crystal & space group & system & method & result \\
\hline
molybdenum tungsten carbide Mo$_3$WC$_4$ & Cm & - & GGA-PBEsol & cell volume per atom 10.8 Å3/atom \\
Rb$_2$Li$_2$SSe & P4mm & on the lattice of K2Li2SSe & CAM-B3LYP & calculated lowest direct band-gap energy E$_{dir}$ 6.841 eV \\